Calculated properties

Calculations on a neutral molybdenum monovacancy (site 3 of 3) in AgMo7 [No. 123] (32-site supercell, μ_Mo at the Mo-rich limit) with hybrid DFT (HSE06) (remark: doubtful: it includes the strain energy of another functional's geometry) yield an E_f of 3.4 eV.
With DFT (r2SCAN), we obtain for platinum incorporated on the nickel sublattice in NiFe2Hf3 [No. 123] (substituted fraction x = 1/4) (remark: doubtful: the average over energy may be far from the value at the Fermi level itself, and can even change the other way) a near-Fermi-level density of states (DOS, window half-width ≈ 0.4 eV) of 0.697 states/eV per atom.
Calculations on a (100)-oriented ZnNi2La2 surface [No. 71] (film 4.3 angstroms in thickness) with DFT (r2SCAN) yield a mean nearest-neighbour (NN) spacing of 2.529 Å, a separation of the film's two opposite outermost atomic planes of 2.693 Å and a shortest interatomic distance d_min of 2.288 Å.
Calculations on InNi4Pd [No. 216] with r²SCAN+rVV10 yield a near-Fermi-level density of states (DOS, window half-width ≈ 0.4 eV) of 1.033 states/eV per atom.